DFT results

When the Al5GaN6(10-10) surface in P31m, trigonal (d_slab = 4.7 Å) is calculated with PBEsol, the γ_surf is 2.47 J/m².

When the In2SeS(100) surface in Pmn21, orthorhombic (d_slab = 8.2 Å) is calculated with SCAN (remark: doubtful: it includes the strain energy of another functional's geometry), the γ_surf is 0.51 J/m².

When the AgAl4(100) surface in C2/m, monoclinic (d_slab = 4.1 Å) is calculated with EAM (force field), the γ_surf is 1.13 J/m².

We ran SevenNet-0 (machine-learned potential) on the (11-20) surface of TaNbN2 in P-6m2 (7.3 Å film) and found that its γ_surf is 2.07 J/m².

We ran SevenNet-0 (machine-learned potential) on the (110) surface plane of InBi (indium monobismuthide) in F-43m, cubic (d_slab = 9.7 Å) and found that its γ_surf is 0.29 J/m².

We ran MACE-MPA-0 (machine-learned potential) on the Li2AuAlAs2(11-20) surface in R3m, rhombohedral (d_slab = 4.3 Å) and found that its γ_surf is 0.32 J/m².

We ran LDA on the Ag3Sn(100) surface in Pmmn, orthorhombic (d_slab = 9.5 Å) and found that its γ_surf is 0.85 J/m².

We ran r2SCAN on the NaAgO(110) surface in F-43m, cubic (d_slab = 8.1 Å) (remark: doubtful: it includes the strain energy of another functional's geometry) and found that its γ_surf is 0.36 J/m².

When the TiNiGeSi(100) surface in Pmn21, orthorhombic (d_slab = 7.7 Å) is calculated with PBEsol, the γ_surf is 1.39 J/m².

When the (110) surface plane of CdO (cadmium monoxide) in F-43m, cubic (d_slab = 7.2 Å) is calculated with PBE (remark: doubtful: it includes the strain energy of another functional's geometry), the γ_surf is 0.71 J/m². In experiments on CdO (Fm-3m), the mean surface energy is 0.5 J/m² (rough surface enthalpy from heat of dissolution of powder, heat of solution calorimetry).

When the orthorhombic iridium monosilicide(100) surface (d_slab = 5.6 Å) is calculated with PBEsol (remark: doubtful: it includes the strain energy of another functional's geometry), the γ_surf is 2.85 J/m².

When the MgSc2GeO6(010) surface in P21/c, monoclinic (d_slab = 8.0 Å) is calculated with PET-OMAD-S (machine-learned potential), the γ_surf is 1.52 J/m².

When the LiBeBO3(010) surface in P-1, triclinic (d_slab = 4.0 Å) is calculated with PBE (remark: doubtful: it includes the strain energy of another functional's geometry), the γ_surf is 1.37 J/m².

We ran SevenNet-l3i5 (machine-learned potential) on the SnCd2Se2Te(11-20) surface in P3m1, trigonal (d_slab = 6.3 Å) and found that its γ_surf is 0.34 J/m².

When the D011 nickel trialuminide(010) surface (d_slab = 3.7 Å) is calculated with PET-OMat-S (machine-learned potential), the γ_surf is 1.55 J/m².

When the Ga3As2P(100) surface in I-4m2, tetragonal (d_slab = 6.0 Å) is calculated with LDA (remark: doubtful: it includes the strain energy of another functional's geometry), the γ_surf is 0.90 J/m².